BaMnCoP2 (I-4m2) by MS-B86bl => calculated band gap 0.0 eV
AgInSnSe4 (I-4) by PBEsol => calculated band gap 0.5 eV; vs experimental value: AgInSnSe4 (tetragonal): band gap 0.94 eV
CsAgS (P63/mmc), fixed RbAgS cell by r2SCAN+D3(BJ) => calculated band gap 1.2 eV
SmSb2O4Br (P4/mmm) by HISS => calculated band gap 0.0 eV
CaGa2As2 (R-3m) by r2SCAN0 => calculated band gap 1.1 eV
WZr3Si3Ge (Pm) by HISS => calculated band gap 0.0 eV
InGaSe2 (P3m1), external pressure of 0.5 GPa by DD-PBE0 => calculated band gap 1.3 eV
1T-tantalum diselenide, +0.8% uniaxial strain parallel to [11-20] by r2SCAN+D3(BJ) => calculated band gap 0.0 eV; vs experimental value: unstrained TaSe2 (2H, P63/mmc): band gap 0 eV (a metal, no gap)
Ag2Zn3 (P-3m1) by r2SCAN => calculated band gap 0.0 eV
Ga3BNSb3 (Cm) by v2-sregTM => calculated band gap 0.0 eV
GeSi2 (P-3m1), (0001) biaxial strain, ε∥ = +3%, ε⊥ = 0 by HSE06 => calculated band gap 1.0 eV
MoN2 (molybdenum dinitride) (P-6m2), external pressure of 8 GPa by HSE06 => calculated band gap 1.3 eV
TiRhAl4 (Cmmm) by r2SCAN+SOC => calculated band gap 0.0 eV
IrRhCdAl (F-43m) by rSCAN => calculated band gap 0.0 eV
SnSi3 (P-6m2), on the lattice of GeSi3 by PBEsol => calculated band gap 0.0 eV
NiAg2In (I4/mmm) by r2SCAN+rVV10 => calculated band gap 0.0 eV